With r²SCAN, we obtain for the (001) surface of HoRhO3 (space group Pnma) a surface energy σ of 1.93 J/m².
Calculations on interstitial B in Ba3Zr2O7 (space group I4/mmm) with r²SCAN (remark: with one O atom pushed out of its site) yield an interstitial boron binding energy of -3.25 eV and a ΔV_rel(B_i) of 17.3 Å3.
With r²SCAN, we obtain for tetragonal Ga2ZnSe4 (space group P-42m, tetragonal) a net magnetic moment μ of 0.00 Bohr magnetons per atom.
Calculations on ScAlO3 perovskite (space group Pnma) with derived from HSE06, and from the study of doping limits (r²SCAN, against HSE06's band edges) yield a width of the Fermi-level window between the doping limits of 4.72 eV.
With r²SCAN, we obtain for wolframite-type MgWO4 (space group P2/c) an area-weighted mean surface energy from the Wulff construction of 0.868 J/m², a Wulff area fraction of the main facet family of 25 %, a particle flatness (Wulff model) of 1.48, an elongation of the equilibrium crystal habit of 1.07, a Wulff shape sphericity Ψ of 0.90 and a formation energy at a particle size of 5 nm of -2.576 eV/atom.
When SnS (Pnma) is measured, the smallest direct gap is 1.3 eV (orthorhombic, bulk) and the density is 5.22 g/cm³ (herzenbergite). With HSE06+D3, we obtain for orthorhombic SnS (space group Pnma, orthorhombic) a calculated smallest direct band-gap energy E_g,dir of 1.21 eV, a density of 5.43 g/cc and a decomposition energy (negative if stable) of -101 meV atom⁻¹.
With r²SCAN, we obtain for Ti3Mn2Au (space group P4/mmm) a bulk modulus B of 87 GPa.
Calculations on a hexagonal CuNi4La(21-31) slab (space group P-6m2, hexagonal) with r²SCAN yield a surface energy σ of 1.80 J/m².